Crystal & Symmetry & System & Method & Result \\
\hline
YAuGa & C2/m, monoclinic & 197Au Mössbauer spectrum & r²SCAN & QS(Au) 2.46 mm/s; V$_{zz}$(Au) 23.2 ×10²¹ V/m²; electric field gradient asymmetry η at the gold nucleus 0.09 \\
BaAu$_{4}$Bi$_{4}$ & P4$_{2}$/nmc, tetragonal & 197Au Mössbauer spectrum & r²SCAN+rVV10 & QS(Au) -1.25 mm/s; V$_{zz}$(Au) -11.7 ×10²¹ V/m²; electric field gradient asymmetry η at the gold nucleus 0.27 \\
6H-Ba$_{3}$CaIr$_{2}$O$_{9}$ & C2/c, monoclinic & 193Ir Mössbauer spectrum & r²SCAN & QS(Ir) 3.23 mm/s; V$_{zz}$(Ir) 21.0 ×10²¹ V/m²; electric field gradient asymmetry η at the iridium nucleus 0.03 \\
RbAuPaTe$_{3}$ & Cmcm, orthorhombic & 197Au Mössbauer spectrum & r²SCAN+rVV10 & QS(Au) -0.53 mm/s; V$_{zz}$(Au) -4.96 ×10²¹ V/m²; electric field gradient asymmetry η at the gold nucleus 0.05 \\
Mg$_{2}$NiAu & P4/mmm, tetragonal & 197Au Mössbauer spectrum & r²SCAN & QS(Au) 1.62 mm/s; V$_{zz}$(Au) 15.2 ×10²¹ V/m²; electric field gradient asymmetry η at the gold nucleus 0.00 \\
C$_{6}$H$_{16}$AuBF$_{4}$N$_{4}$ & C2/c, monoclinic & 197Au Mössbauer spectrum & r²SCAN+rVV10 & QS(Au) -10.28 mm/s; V$_{zz}$(Au) -96.8 ×10²¹ V/m²; electric field gradient asymmetry η at the gold nucleus 0.07 \\
Hf2Ta3Ir & P63/mmc & 193Ir Mössbauer spectrum & r²SCAN & QS(Ir) -1.44 mm/s; V$_{zz}$(Ir) -9.34 ×10²¹ V/m²; electric field gradient asymmetry η at the iridium nucleus 0.00 \\
Ca2Ag2Au & C2/m & 197Au Mössbauer spectrum & r²SCAN & QS(Au) -1.71 mm/s; V$_{zz}$(Au) -14.7 ×10²¹ V/m²; electric field gradient asymmetry η at the gold nucleus 0.78 \\
PtAu$_{2}$ & I4/mmm, tetragonal & 197Au Mössbauer spectrum & r²SCAN & QS(Au) -0.16 mm/s; V$_{zz}$(Au) -1.47 ×10²¹ V/m²; electric field gradient asymmetry η at the gold nucleus 0.00 \\
Ag$_{2}$AuZn$_{2}$ & Immm, orthorhombic & 197Au Mössbauer spectrum & r²SCAN & QS(Au) -0.82 mm/s; V$_{zz}$(Au) -7.73 ×10²¹ V/m²; electric field gradient asymmetry η at the gold nucleus 0.03 \\
Au2GaAl3 & P-4m2 & 197Au Mössbauer spectrum & r²SCAN & QS(Au) -0.26 mm/s \\
Ag2AuF & P4/mmm & 197Au Mössbauer spectrum & r²SCAN & QS(Au) 0.71 mm/s; V$_{zz}$(Au) 6.68 ×10²¹ V/m²; electric field gradient asymmetry η at the gold nucleus 0.00 \\
YIrIn$_{2}$ & Cmcm, orthorhombic & 193Ir Mössbauer spectrum & r²SCAN & QS(Ir) -1.08 mm/s; V$_{zz}$(Ir) -6.45 ×10²¹ V/m²; electric field gradient asymmetry η at the iridium nucleus 0.73 \\
BaMg2IrZn & P4/mmm & 193Ir Mössbauer spectrum & r²SCAN & QS(Ir) -1.89 mm/s; V$_{zz}$(Ir) -12.2 ×10²¹ V/m²; electric field gradient asymmetry η at the iridium nucleus 0.00 \\
Hf$_{5}$Ir$_{2}$In$_{4}$ & Pbam, orthorhombic & 193Ir Mössbauer spectrum & r²SCAN & QS(Ir) 4.11 mm/s; V$_{zz}$(Ir) 26.2 ×10²¹ V/m²; electric field gradient asymmetry η at the iridium nucleus 0.31 \\
Y$_{3}$Pt$_{7}$Au$_{2}$ & R$\bar{3}$m, rhombohedral & 197Au Mössbauer spectrum & r²SCAN & QS(Au) -2.57 mm/s; V$_{zz}$(Au) -24.2 ×10²¹ V/m²; electric field gradient asymmetry η at the gold nucleus 0.00 \\
Cu$_{3}$AuS$_{2}$ & P1, triclinic & 197Au Mössbauer spectrum & r²SCAN & QS(Au) -3.75 mm/s; V$_{zz}$(Au) -34.7 ×10²¹ V/m²; electric field gradient asymmetry η at the gold nucleus 0.32 \\
Pd5Cu4Au4 & I4/m & 197Au Mössbauer spectrum & r²SCAN & QS(Au) 0.63 mm/s; V$_{zz}$(Au) 5.67 ×10²¹ V/m²; electric field gradient asymmetry η at the gold nucleus 0.55 \\
Ru$_{4}$Ir$_{3}$ & P6$_{3}$/m, hexagonal & 193Ir Mössbauer spectrum & r²SCAN & QS(Ir) 0.16 mm/s; V$_{zz}$(Ir) 0.97 ×10²¹ V/m²; electric field gradient asymmetry η at the iridium nucleus 0.66 \\
Ni$_{3}$Au$_{2}$In$_{2}$ & R$\bar{3}$m, rhombohedral & 197Au Mössbauer spectrum & r²SCAN & QS(Au) -1.01 mm/s; V$_{zz}$(Au) -9.54 ×10²¹ V/m²; electric field gradient asymmetry η at the gold nucleus 0.00 \\
AgAuBi & P4/nmm, tetragonal & 197Au Mössbauer spectrum & r²SCAN & QS(Au) -0.04 mm/s \\
La$_{2}$AuSn$_{2}$ & C2/m, monoclinic & 197Au Mössbauer spectrum & r²SCAN & QS(Au) 1.14 mm/s; V$_{zz}$(Au) 10.7 ×10²¹ V/m²; electric field gradient asymmetry η at the gold nucleus 0.13 \\
La$_{6}$IrAg$_{2}$ & P2$_{1}$/c, monoclinic & 193Ir Mössbauer spectrum & r²SCAN & QS(Ir) -1.62 mm/s; V$_{zz}$(Ir) -9.65 ×10²¹ V/m²; electric field gradient asymmetry η at the iridium nucleus 0.76 \\
La$_{3}$IrSi$_{3}$ & C2/m, monoclinic & 193Ir Mössbauer spectrum & r²SCAN & QS(Ir) 1.45 mm/s; V$_{zz}$(Ir) 9.40 ×10²¹ V/m²; electric field gradient asymmetry η at the iridium nucleus 0.09 \\
La$_{4}$IrTe$_{2}$S & P2/m, monoclinic & 193Ir Mössbauer spectrum & r²SCAN+rVV10 & QS(Ir) -6.79 mm/s; V$_{zz}$(Ir) -43.6 ×10²¹ V/m²; electric field gradient asymmetry η at the iridium nucleus 0.23 \\
Rb$_{2}$AuInBr$_{6}$ & P1, triclinic & 197Au Mössbauer spectrum & r²SCAN+rVV10 & QS(Au) -3.89 mm/s; V$_{zz}$(Au) -36.4 ×10²¹ V/m²; electric field gradient asymmetry η at the gold nucleus 0.23 \\
ZnAu$_{2}$SiTe$_{4}$ & I$\bar{4}$2m, tetragonal & 197Au Mössbauer spectrum & r²SCAN+rVV10 & QS(Au) -0.51 mm/s; V$_{zz}$(Au) -4.83 ×10²¹ V/m²; electric field gradient asymmetry η at the gold nucleus 0.00 \\
AuHfN & Pmmn, orthorhombic & 197Au Mössbauer spectrum & r²SCAN & QS(Au) 4.00 mm/s; V$_{zz}$(Au) 37.6 ×10²¹ V/m²; electric field gradient asymmetry η at the gold nucleus 0.16 \\
La$_{2}$Au$_{4}$Zn$_{5}$ & Fmmm, orthorhombic & 197Au Mössbauer spectrum & r²SCAN & QS(Au) -1.77 mm/s; V$_{zz}$(Au) -16.3 ×10²¹ V/m²; electric field gradient asymmetry η at the gold nucleus 0.40 \\
CrIrSe$_{4}$ & P2$_{1}$/c, monoclinic & 193Ir Mössbauer spectrum & r²SCAN & QS(Ir) -0.83 mm/s; V$_{zz}$(Ir) -5.15 ×10²¹ V/m²; electric field gradient asymmetry η at the iridium nucleus 0.53 \\
Zr$_{2}$Au$_{2}$Ga$_{3}$ & Cmcm, orthorhombic & 197Au Mössbauer spectrum & r²SCAN & QS(Au) 1.70 mm/s; V$_{zz}$(Au) 15.9 ×10²¹ V/m²; electric field gradient asymmetry η at the gold nucleus 0.20 \\
La3Ir2Ga4 & C2/m & 193Ir Mössbauer spectrum & r²SCAN & QS(Ir) 1.83 mm/s; V$_{zz}$(Ir) 11.6 ×10²¹ V/m²; electric field gradient asymmetry η at the iridium nucleus 0.38 \\